Simulation summary

Compound, Symmetry, Case, Functional, Remark, "Vacancy–solute binding energy, positive for attraction [eV]"
HfB2, P6/mmm, "Mg migration by the vacancy mechanism, on Hf's site, paired with a vacancy of Hf", optB86b-vdW on r²SCAN geometries, not checked against measurements; may not be converged with the cell's size, -0.34